Computed values

Q: What does r²SCAN give for B2SiTaW4 (No. 140)?
A: The α_sol (flat surface) is 36 %, the −Re(ε)/Im(ε) at a wavelength of 633 nm is 0.20, the reflectance R at λ = 633 nm is 54 %, the daylight transmittance at a film thickness of 10 nm is 30 %, the reflectance difference between polarizations at 633 nm is 14 points and the median-to-maximum ratio of the plasma frequencies along the three principal axes is 0.96.

Q: What does PBEsol give for intermetallic Ni3ZnGaSn (No. 187)?
A: The e-ph-limited resistivity at room temperature, minimised over current direction is 2.84 μΩ cm, the ratio of the resistivity along the least conductive direction to that along the most conductive is 8.56 and the square-wire resistivity ρ (w = 8 nm, T = 300 K) is 7.0 μΩ cm.

Q: What does r²SCAN give for B2C6Sr (No. 42)?
A: The formation energy from the elements is -0.23 eV atom⁻¹.

Q: What does r²SCAN give for Pb3GeO5 (P21)?
A: The net magnetization is 0.00 μB per atom.

Q: What does r²SCAN+rVV10 give for TlBaScBr6 (Pc)?
A: The net magnetization is 0.00 μB per atom.

Task: estimate the r²SCAN result for the strontium lead oxide SrPb2O3 (No. 198).
Answer: average effective mass of the heavier carrier 0.61 m0

Task: estimate the r²SCAN+rVV10 result for the barium gold antimonide BaAuSb (No. 194).
Answer: formation energy from the elements -1.06 eV atom⁻¹

Task: estimate the r²SCAN result for GeMgNa2O4 (No. 7).
Answer: formation energy from the elements -2.21 eV atom⁻¹